Computed values

amorphous InGaZnO4, O atom (bonded to 1 Ga and 3 Zn; 3.43 Å from the defect) at an O vacancy holding one H (charge -1; as H on metal; the missing O was bonded to 3 In and 1 Ga; nearest metals Ga at 1.5 Å, Zn at 1.9 Å, Ga at 2.2 Å, Zn at 3.2 Å and Ga at 3.3 Å); LAK on r2SCAN geometries (remark: such values missed their lab check; a learned potential made the glass; metals trap two of the electrons, and in HSE06 such forms are almost never as stable as charge +1); ¹⁷O quadrupolar coupling constant C_Q -2.30 MHz
amorphous indium gallium zinc oxide with an atomic ratio of In:Ga:Zn = 2:1:1, O atom (bonded to 3 In and 1 Zn at 2.10 to 2.15 Å), defect-free, quenched sample 7; HSE06 on r2SCAN geometries (remark: such values missed their lab check; a learned potential made the glass; the sign means little, as η is near 1); ¹⁷O quadrupolar coupling constant C_Q 2.77 MHz
non-crystalline Ga-Zn oxide of metal composition Ga:Zn = 1:5, O atom (bonded to 1 Ga and 2 Zn; 2.49 Å from the defect) at an O vacancy holding one H (charge -1; as H on metal; the missing O was bonded to 1 Ga and 3 Zn; nearest metals Zn at 1.4 Å, Zn at 1.9 Å, Zn at 2.0 Å, Ga at 2.3 Å and Zn at 3.3 Å); r2SCAN (remark: such values missed their lab check; a learned potential made the glass; it may ionize in a larger cell; metals trap two of the electrons, and in HSE06 such forms are almost never as stable as charge +1); ¹⁷O quadrupolar coupling constant C_Q 3.39 MHz; quadrupolar asymmetry parameter ηQ 0.33